Calculated properties

compound & symmetry & system & method & remark & result \\
\hline
B–H bond scission in adsorbed BH to give adatoms on chlorine-precovered Mo(110) (8.9 Cl atoms/nm²) & - & 1.12 nm² cell & RPBE//rev-vdW-DF2 & not checked against measurements; the surface itself rearranges; the layer rearranges into a higher form than its reference, and a lower one may exist; an adsorbed atom has sunk below the surface & reaction energy E$_{rxn}$, non-interacting separate adsorbates 0.00 eV \\
surface reaction CpH(ads) → Cp(ads) + H(ads) on IrAl(110) with Al/Ir termination & - & - & optB88-vdW//rev-vdW-DF2 & not checked against measurements & reaction energy E$_{rxn}$, non-interacting separate adsorbates 0.14 eV \\
gaseous Ru(NH2)⁻ & - & triplet, anion of: amidoruthenium & ωB97X-D3(BJ) & a ground state's spin is unsure & ruthenium–nitrogen distance 1.953 angstrom \\
amorphous oxide with a metal composition of In:Ga:Zn = 4:2:3 & - & O atom (of a hydroxyl; neighbours Zn at 1.97 Å (which has 4 O), In at 2.15 Å (5 O), Zn at 2.24 Å (4 O); H at 1.005 Å; 1.0 Å from the defect) at interstitial H (charge +1; as a hydroxyl; nearest metals Zn at 2.4 Å, In at 2.5 Å, Zn at 2.6 Å, In at 2.7 Å and Ga at 3.0 Å) & LAK on r2SCAN geometries & such values missed their lab check; a learned potential made the glass; the sign means little, as η is near 1 & ¹⁷O quadrupolar coupling constant C_Q -4.90 MHz; quadrupole asymmetry parameter η 0.82 \\
amorphous oxide with a metal composition of In:Ga:Zn = 1:3:2 & - & Zn atom (bonded to 5 O at 1.95 to 2.16 Å), defect-free, quenched sample 1 & HSE06 on r2SCAN geometries & such values missed their lab check; a learned potential made the glass & C_Q(⁶⁷Zn) -14.3 MHz \\
monoclinic ZrO2 & P21/c & interstitial Sn, in the lowest form on its migration path & DD-r2SCAN & not checked against measurements & relaxation volume ΔV$_{rel}$ of the +4 charge state, Fermi energy at the valence band edge 14.6 Å^3; relaxation volume for q = +4, E$_F$ at the CBM 15.8 Å^3 \\
process e⁻ + Mg(OH)$_2$ → Mg(OH)⁻ + OH (DEA, gas phase) & - & - & PBE0-D3(BJ)//ωB97X-D3(BJ) & not checked against measurements & 0 K thermochemical threshold energy 3.31 eV \\
diamond cubic Si & - & B at a substitutional site (B$_\text{Si}$), charge -1, atom: Si with 1 B at 2.08 Å and 3 Si at 2.39 Å, 2.1 Å from the defect & HSE06 ΔSCF on r2SCAN geometries & such values missed their lab check; one k-point can split like atoms by about 0.3 eV; the frozen core may make Si's shifts 10 to 20% too large & Si 2p XPS chemical shift relative to the defect-free host -0.32 eV \\
amorphous In-Ga-Zn oxide (In:Ga:Zn = 1:3:6) & - & Ga atom (bonded to 4 O; 2.94 Å from the defect) at interstitial H (charge -1; as H on metal; nearest metals Ga at 1.6 Å, In at 2.4 Å, Zn at 2.9 Å, Ga at 2.9 Å and Ga at 3.0 Å) & HSE06 on r2SCAN geometries & such values missed their lab check; a learned potential made the glass; usually not the lowest form at this charge & nuclear quadrupole coupling constant C_Q of ⁷¹Ga 16.3 MHz \\
InGaZnO$_4$ in the amorphous phase & - & O atom (neighbours Ga at 2.05 Å (which has 6 O), Zn at 2.05 Å (5 O), Ga at 2.09 Å (4 O), In at 2.15 Å (5 O); 2.85 Å from the defect) at an O vacancy (charge 0; the missing O was bonded to 2 Ga and 1 Zn; nearest metals Ga at 1.6 Å, Zn at 1.6 Å, Ga at 1.7 Å, Zn at 3.1 Å and In at 3.3 Å) & LAK with a full core hole on r2SCAN geometries & such values missed their lab check; a learned potential made the glass & ΔE$_{onset}$ (O K-edge XAS, relative to the same atom without the defect) -0.09 eV; O K-edge absorption centroid shift relative to the same atom without the defect -0.09 eV \\
As–Tc pair (neutral atoms, isolated) & - & lowest electronic state found, head-on collision, by centre-of-mass energy & scalar-relativistic PBE0 & not checked against measurements & r$_{min}$ at 1000 eV 0.623 angstrom; r$_{min}$ at 3000 eV 0.4498 angstrom \\
gas-phase dissociative ionization e⁻ + CH2SiMe3 → SiMe3⁺ + CH2 + 2 e⁻ & - & parent molecule: trimethylsilylmethyl radical & PBE0-D3(BJ)//ωB97X-D3(BJ) & not checked against measurements & 0 K thermochemical threshold energy 10.48 eV \\
transition state in the aqueous cleavage of the Si-Si bond of SiH(SiH3)2-SiH3 (a cluster model of silicon) by HF & - & 3 further explicit waters, etchant at 1 mol/L, direct path with no adduct; at this point: Si-F forms, Si-Si breaks and 3 H transfers & B3LYP-D4/C-PCM & - & Si–Si_LG distance (LG: leaving group) 3.469 angstrom; magnitude of the imaginary vibrational frequency 578 cm^-1; forming Si–F bond distance 1.666 angstrom; angle between the incoming and leaving groups at the reaction center 178 deg \\
B–S pair (neutral atoms, isolated) & - & lowest electronic state found, relative to the separate atoms & scalar-relativistic LDA & not checked against measurements & interatomic potential at 0.07 Å 10358.1 eV; interatomic potential at 0.1 Å 6149.2 eV; interatomic potential at 0.125 Å 4326.2 eV; interatomic potential at 0.15 Å 3204.2 eV; interatomic potential at 0.2 Å 1952.1 eV; interatomic potential at 0.25 Å 1285.7 eV \\
L12 LaSn$_3$ & #221 & r2SCAN structure & LAK + Boltzmann transport with a constant mean free path & not checked against measurements & Δρ$_⊥$/ρ$_0$ (orbital, averaged over three axes, Bλ = 100 T·nm) 2.2 %; Δρ$_⊥$/ρ$_0$ (orbital, averaged over three axes, Bλ = 1000 T·nm) 49 %; relative resistivity change from orbital motion in a longitudinal magnetic field, averaged over three axes at Bℓ = 100 T nm 1.5 %; relative resistivity change from orbital motion in a longitudinal magnetic field, averaged over three axes at Bℓ = 1000 T nm 20 % \\
amorphous Al$_2$O$_3$ (7.2 F nm⁻²) & - & reaction Al* + 3 F* + 2 Hhfac(g) → Al vacancy + AlF(hfac)2(g) + 2 HF(g) at a top Al atom (originally bonded to 2 O and 2 F), 1.11 nm² cell & RPBE//r2SCAN+rVV10 & r2SCAN+rVV10 missed its lab check on which materials etch; one patch of a glass that a learned potential made; the surface is metastable, as it has a lower form & overall reaction energy, normalized per atom removed 1.29 eV \\
magnesium and silicon co-doped AlN, hexagonal BN-like polymorph with planarity enforced, 4.17% and 4.17% of cation sites respectively & - & stress-free, one quasi-random Al44Mg2Si2N48 cell & HSE06 on r2SCAN+rVV10 geometries & this method missed its lab check & calculated electronic band gap (counting any defect levels) 4.6 eV \\
reaction Ti(CH3CH(CH3)O)(NH2)* → Ti(CH3CH(CH3)O)(NH)* + H* on N/Ti-terminated TiN(100) & - & - & harmonic transition-state theory on RPBE//rev-vdW-DF2 & the barrier may be too low, as DFT didn't follow the whole path & log₁₀ of the forward rate constant k$_f$ (s⁻¹) at 200 °C 5.2; log₁₀ of the forward rate constant k$_f$ (s⁻¹) at 300 °C 6.6; log₁₀ of the forward rate constant k$_f$ (s⁻¹) at 400 °C 7.5; log10(k$_{rev}$/s⁻¹) at 300 °C, per site at unit coverages 11.0 \\
clean (110) surface of molybdenum in comparison with amorphous SiO$_2$ bearing 4.1 OH per square nanometer & - & initial uptake of MoCl5 after the inhibitor pyrrole (100 Pa; a full layer wherever it stays), precursor at 10 Pa & transition-state theory on r2SCAN+rVV10 (no better than guessing on published processes) & this method missed its lab check on sticking probabilities; first steps on ideal surfaces, not a film's selectivity; one patch of a glass that a learned potential made; the slab has a lower form; this approach missed its lab check on selectivity; uptake on Mo(110) is rough; uptake on SiO2 is rough & log10(R_Mo(110)/R_SiO$_2$) for uptake at 250 °C 1.0; log10(R_Mo(110)/R_SiO$_2$) for uptake at 400 °C 0.8 \\
gaseous HfCpF & - & name: (cyclopentadienyl)fluorohafnium & ωB97M-V without VV10//ωB97X-D3(BJ) & spin-contaminated & dipole moment 3.08 D \\
free-standing (100) slab of polar orthorhombic (Pca21) Hf$_{0.5}$Zr$_{0.5}$O$_2$ with 6 cation layers & - & polar axis c, Hf and Zr in alternate planes, with 2 × (O added as a peroxide) on each face per 26 Å² cell & HSE06 on r2SCAN+rVV10 geometries & not checked against measurements & E$_{surf}$ (mean of both faces, relative to the crystal and free O2 at 0 K) 2.1 J m-2; total energy referenced to the bulk monoclinic (P21/c) crystal and isolated O$_2$ molecules at T = 0 K 627.5 meV per cation; ΔE$_{bulk}$ of the parent phase relative to the m-phase (P21/c) 66.5 meV per cation; E$_{ads}$ per O bound as peroxide (vs. bare film + O$_2$, negative if favorable) 0.530 eV; ΔE$_{vac}$ (P+ surface minus P− surface) -0.16 eV; ionization energy shift with respect to the bare film (referenced to the bulk band edge, average of both faces) 1.29 eV \\
amorphous phase of Cu$_{20}$Al$_{80}$ & - & melt-quenched & r2SCAN on PBEsol geometries & a learned potential made the glass & DOS(E$_F$) 0.36 states/(eV atom) \\
Pt–Bi pair (neutral atoms, isolated) & - & lowest electronic state found, classical scattering by the repulsive part of the potential, Pt striking Bi at rest, by laboratory energy & scalar-relativistic r2SCAN & not checked against measurements & cross-section for nuclear stopping at an energy of 193 eV 593 eV Å²; cross-section for nuclear stopping at an energy of 580 eV 1200 eV Å²; cross-section for nuclear stopping at an energy of 1934 eV 2360 eV Å²; cross-section for nuclear stopping at an energy of 5801 eV 4080 eV Å² \\
silicon-alloyed rutile TiO$_2$ containing 2 Si in place of Ti per 8 formula units & - & one quasi-random cell, stress-free, space group Cm, the ideal rutile cell's axes a ≤ b & DFT (LDA) & the same calculation in r2SCAN+rVV10 missed its lab check; the cell is polar, so this may be a frozen ferroelectric's response; its symmetry isn't settled; undoped rutile TiO2 comes out much too soft & soft TO mode frequency for E ∥ a 16 cm^-1; frequency of the b-polarised soft phonon 16 cm^-1; soft-mode frequency (E ∥ c) 181 cm^-1; fraction of the a-axis ionic permittivity due to the soft mode 0.82; fraction of the b-axis ionic permittivity due to the soft mode 0.82; fractional soft-mode contribution to ε$_{ion}$ along c 0.11 \\